Simulation summary

## Sc2Co3Ge [#194]
HSE06 results
density of states within about 0.4 eV of the Fermi level: 0.456 states/eV per atom